DFT results

According to r2SCAN-D4//ωB97X-D3(BJ), the gas-phase ion-pair formation e⁻ + BH(NEtMe) → BH⁻ + NEtMe⁺ (rearranged) + e⁻ (remark: not checked against measurements) has a thermochemical threshold energy at 0 K of 9.75 eV. According to r2SCAN-D4//ωB97X-D3(BJ), the gas-phase electron-impact dissociative ionization e + GaCl₂I → GaClI⁺ + Cl + 2e (remark: not checked against measurements) has a thermochemical threshold energy at 0 K of 11.84 eV. At the PBE0-D3(BJ)//ωB97X-D3(BJ) level, the gas-phase dissociative electron attachment e⁻ + CoHF → CoH⁻ + F (remark: not checked against measurements; a ground state's spin is unsure) shows a thermochemical threshold energy at 0 K of 4.29 eV. According to B2GP-PLYP-D3(BJ)//ωB97X-D3(BJ), the gas-phase dissociative ionization e⁻ + YCl3(NHMe2) → YCl3 + HNMe2⁺ + 2 e⁻ (remark: not checked against measurements) has a thermochemical threshold energy at 0 K of 9.96 eV. At the r2SCAN-D4//ωB97X-D3(BJ) level, the gas-phase dissociative electron attachment e⁻ + ClCN → CN + Cl⁻ (parent molecule: cyanogen chloride) (remark: not checked against measurements) shows a thermochemical threshold energy at 0 K of 0.87 eV. According to B2GP-PLYP-D3(BJ)//ωB97X-D3(BJ), the gas-phase dissociative ionization e⁻ + InH(OH)2 → InH(OH)⁺ + OH + 2 e⁻ (remark: not checked against measurements) has a thermochemical threshold energy at 0 K of 10.82 eV. According to B2GP-PLYP-D3(BJ)//ωB97X-D3(BJ), the ionizing electron–Mo(OH)₃ collision in the gas phase that yields the Mo(OH)₂ cation, a neutral OH fragment and 2 free electrons (remark: not checked against measurements) has a thermochemical threshold energy at 0 K of 11.43 eV. According to ωB97M-V//ωB97X-D3(BJ), the ionizing electron–BO(OH) collision in the gas phase that yields the BO cation, a neutral OH fragment and 2 free electrons (remark: not checked against measurements) has a thermochemical threshold energy at 0 K of 19.18 eV.